DD-PBE0 on HSE06 geometries predicts that Na incorporated on the Zn sublattice neighboring an O vacancy in wurtzite zinc oxide (space group P6_3mc, #186) (charge 0, spin 1/2, about Cs symmetry, nucleus: Zn with 3 O at 1.93 to 1.94 Å, with the most spin, mean of 2 alike) (remark: this charge is never the stable one; the isotropic part lacks core polarization) has an isotropic hyperfine coupling constant of ⁶⁷Zn of 107 MHz and an axial hyperfine parameter b(⁶⁷Zn) (where A∥ = a + 2b) of 6.87 MHz.